r2SCAN meta-GGA gives CaPd$_{4}$Ge$_{2}$ in P4$_{2}$/mnm a product of resistivity and electron mean free path along the least favourable axis of 14.2 ×10⁻¹⁶ Ω m². r2SCAN meta-GGA predicts that Ca$_{2}$Y$_{3}$Sn$_{4}$ in P2$_{1}$/c has a product of resistivity and electron mean free path along the least favourable axis of 168 ×10⁻¹⁶ Ω m² and a spin polarization P of the electric current of 84 %. r2SCAN meta-GGA gives HfTiPd in P4/mmm a product of resistivity and electron mean free path along the least favourable axis of 18.9 ×10⁻¹⁶ Ω m². r2SCAN meta-GGA predicts that Mg4Ag3Ga4 in C2/m has a product of resistivity and electron mean free path along the least favourable axis of 25.5 ×10⁻¹⁶ Ω m². r2SCAN meta-GGA gives V$_{3}$CrPt$_{12}$ in P4/mmm a product of resistivity and electron mean free path along the least favourable axis of 14.7 ×10⁻¹⁶ Ω m² and a spin polarization P of the electric current of 9 %. r2SCAN meta-GGA predicts that Ba$_{4}$GaBi in C2/c has a product of resistivity and electron mean free path along the least favourable axis of 124 ×10⁻¹⁶ Ω m² and a spin polarization P of the electric current of 9 %. r2SCAN meta-GGA predicts that NiZnBi in P2$_{1}$/m has a product of resistivity and electron mean free path along the least favourable axis of 24.6 ×10⁻¹⁶ Ω m². r2SCAN meta-GGA gives ordered Cu$_{3}$Ga$_{0.5}$Al$_{1.5}$ in P2$_{1}$/m a product of resistivity and electron mean free path along the least favourable axis of 12.5 ×10⁻¹⁶ Ω m². r2SCAN meta-GGA predicts that ordered Hf$_{0.75}$Zr$_{0.25}$N in P6$_{3}$/mmc has a product of resistivity and electron mean free path along the least favourable axis of 20.6 ×10⁻¹⁶ Ω m². r2SCAN meta-GGA predicts that Ir$_{3}$Sn$_{4}$ in R$\bar{3}$m has a product of resistivity and electron mean free path along the least favourable axis of 51.9 ×10⁻¹⁶ Ω m². r2SCAN meta-GGA predicts that Zr$_{5}$VAu$_{2}$ in P$\bar{4}$m2 has a product of resistivity and electron mean free path along the least favourable axis of 40.4 ×10⁻¹⁶ Ω m². r2SCAN meta-GGA predicts that InNb6S8 in P-3 has a product of resistivity and electron mean free path along the least favourable axis of 673 ×10⁻¹⁶ Ω m². r2SCAN meta-GGA predicts that Hf$_{6}$CrAl$_{2}$ in P$\bar{6}$2m has a product of resistivity and electron mean free path along the least favourable axis of 49.1 ×10⁻¹⁶ Ω m². r2SCAN meta-GGA predicts that Mg2Pd8Si in Immm has a product of resistivity and electron mean free path along the least favourable axis of 18.8 ×10⁻¹⁶ Ω m². r2SCAN meta-GGA predicts that Sr$_{2}$Ag$_{12}$In$_{5}$ in R$\bar{3}$m has a product of resistivity and electron mean free path along the least favourable axis of 22.5 ×10⁻¹⁶ Ω m². r2SCAN meta-GGA predicts that BaCuTe$_{2}$S$_{4}$ in I$\bar{4}$2m has a product of resistivity and electron mean free path along the least favourable axis of 58.9 ×10⁻¹⁶ Ω m².